Ag-Au-Bi compound Ag2AuBi (P4/mmm)
functional: r2SCAN
hyperbolic bandwidth: 0.00 eV
mean ε2 over 800–2500 nm (interband only, no Drude term): 22

Sc-Zr-Pd compound Sc3ZrPd4 (R-3m)
functional: r2SCAN
hyperbolic bandwidth: 0.00 eV
mean ε2 over 800–2500 nm (interband only, no Drude term): 17

Zr-Cu-Ga compound ZrCu3Ga (P21/m)
functional: r2SCAN
hyperbolic bandwidth: 0.00 eV
mean ε2 over 800–2500 nm (interband only, no Drude term): 43

Mg-Au-Al compound MgAu3Al (Pmmm)
functional: r2SCAN
hyperbolic bandwidth: 0.00 eV
mean ε2 over 800–2500 nm (interband only, no Drude term): 43

Y-Ag-Al compound YAg3Al (P21/m)
functional: r2SCAN
hyperbolic bandwidth: 0.00 eV
mean ε2 over 800–2500 nm (interband only, no Drude term): 49

Ag2ZnIn2 (C2/c)
functional: r2SCAN
hyperbolic bandwidth: 0.00 eV
mean ε2 over 800–2500 nm (interband only, no Drude term): 62

Mg-Ir-Au-Zn compound MgIrAuZn (Pmmm)
functional: r2SCAN
hyperbolic bandwidth: 0.00 eV
mean ε2 over 800–2500 nm (interband only, no Drude term): 28

barium nickel germanide (BaNi2Ge) (R-3m)
functional: r2SCAN
hyperbolic bandwidth: 0.79 eV
mean ε2 over 800–2500 nm (interband only, no Drude term): 11

Ca-In-Sn compound Ca4In5Sn2 (P2/m)
functional: r2SCAN
hyperbolic bandwidth: 0.00 eV
mean ε2 over 800–2500 nm (interband only, no Drude term): 41

LuRu3B2 (P6/mmm)
functional: r2SCAN
hyperbolic bandwidth: 0.16 eV
mean ε2 over 800–2500 nm (interband only, no Drude term): 42

Sr2Sn2Bi (P4/mbm)
functional: r²SCAN+rVV10
hyperbolic bandwidth: 0.00 eV
mean ε2 over 800–2500 nm (interband only, no Drude term): 23

HfAu6Zn6 (P6/mmm)
functional: r2SCAN
hyperbolic bandwidth: 0.00 eV
mean ε2 over 800–2500 nm (interband only, no Drude term): 57

Au-Zn-Bi compound Au5Zn4Bi (P4/mmm)
functional: r2SCAN
hyperbolic bandwidth: 0.00 eV
mean ε2 over 800–2500 nm (interband only, no Drude term): 65

Ti2PdAu (P4/mmm)
functional: r2SCAN
hyperbolic bandwidth: 0.00 eV
mean ε2 over 800–2500 nm (interband only, no Drude term): 32

Sr-Ni-Ga compound Sr2NiGa3 (Pmm2)
functional: r2SCAN
hyperbolic bandwidth: 0.53 eV
mean ε2 over 800–2500 nm (interband only, no Drude term): 27

Cu-Ag-Zn compound Cu5AgZn6 (Cmmm)
functional: r2SCAN
hyperbolic bandwidth: 0.00 eV
mean ε2 over 800–2500 nm (interband only, no Drude term): 4.4

Zr-Ir-Cu compound Zr4IrCu (I422)
functional: r2SCAN
hyperbolic bandwidth: 0.00 eV
mean ε2 over 800–2500 nm (interband only, no Drude term): 63

Ca3PdGa3 (C2/m)
functional: r2SCAN
hyperbolic bandwidth: 0.00 eV
mean ε2 over 800–2500 nm (interband only, no Drude term): 33

La-Mg-Ag compound LaMg9Ag2 (I41/amd)
functional: r2SCAN
hyperbolic bandwidth: 0.00 eV
mean ε2 over 800–2500 nm (interband only, no Drude term): 59

Ti3PN2 (P63/mmc)
functional: r2SCAN
hyperbolic bandwidth: 0.00 eV
mean ε2 over 800–2500 nm (interband only, no Drude term): 53

barium strontium tin nitride (BaSr2SnN) (P4/mmm)
functional: r²SCAN+rVV10
hyperbolic bandwidth: 0.00 eV
mean ε2 over 800–2500 nm (interband only, no Drude term): 4.4

yttrium gold germanide (Y4AuGe8) (Pmm2)
functional: r2SCAN
hyperbolic bandwidth: 0.00 eV
mean ε2 over 800–2500 nm (interband only, no Drude term): 35

Zr6MnAu2 (P-62m)
functional: r2SCAN
hyperbolic bandwidth: 0.00 eV
mean ε2 over 800–2500 nm (interband only, no Drude term): 52

Y-Mg-Pd-Ag compound Y3Mg3Pd2Ag (P-62m)
functional: r2SCAN
hyperbolic bandwidth: 0.00 eV
mean ε2 over 800–2500 nm (interband only, no Drude term): 42

barium rhodium copper antimonide (BaRhCuSb2) (P4/nmm)
functional: r2SCAN
hyperbolic bandwidth: 0.00 eV
mean ε2 over 800–2500 nm (interband only, no Drude term): 27

CaPtAu2Ga4 (R-3m)
functional: r2SCAN
hyperbolic bandwidth: 0.46 eV
mean ε2 over 800–2500 nm (interband only, no Drude term): 28

Ba-Pt-Au-In compound Ba2Pt4AuIn3 (P-4m2)
functional: r2SCAN
hyperbolic bandwidth: 0.00 eV
mean ε2 over 800–2500 nm (interband only, no Drude term): 31

Ca-Zn-Al compound Ca2Zn5Al3 (P-4m2)
functional: r2SCAN
hyperbolic bandwidth: 0.00 eV
mean ε2 over 800–2500 nm (interband only, no Drude term): 27

Ca2AgAu2Zn (Ibam)
functional: r2SCAN
hyperbolic bandwidth: 0.00 eV
mean ε2 over 800–2500 nm (interband only, no Drude term): 28

cerium palladium silicide (CePd2Si2) (I4/mmm)
functional: r2SCAN
hyperbolic bandwidth: 0.00 eV
mean ε2 over 800–2500 nm (interband only, no Drude term): 38

ordered YMg0.5Zn3.5 (P-4m2)
functional: r2SCAN
hyperbolic bandwidth: 0.00 eV
mean ε2 over 800–2500 nm (interband only, no Drude term): 29

Y-Rh-In compound Y4Rh2In5 (P2/m)
functional: r2SCAN
hyperbolic bandwidth: 0.00 eV
mean ε2 over 800–2500 nm (interband only, no Drude term): 45